Calculated properties

Si(100) 2×1 with both atoms of every dimer bearing one H, etch step (*Si)2(*SiH)SiF + HF(g) → (*Si)2SiF2 + *SiH2 (HF breaking the Si-Si dimer bond), 1.18 nm² cell | RPBE//r²SCAN+rVV10 (remark: r2SCAN+rVV10 missed its lab check on barriers) | activation barrier (from the adsorbed state) 1.48 eV | transition-state energy (relative to the separated reactants) 1.42 eV | reverse barrier 2.38 eV
α-cristobalite SiO2(101) slab terminated by 4.9 single Si–OH groups per nm² of surface, etch step (*O)2SiF2 + MeOH(g) → (*O)SiF2(OCH3) + *OH (MeOH breaking the Si-O back bond; once the site has reacted with 1 HF), 1.63 nm² cell | r²SCAN+rVV10 (remark: this method missed its lab check on barriers; a higher saddle may lie on the way) | activation barrier (from the adsorbed state) 1.21 eV | transition-state energy (relative to the separated reactants) 0.40 eV | reverse barrier 0.52 eV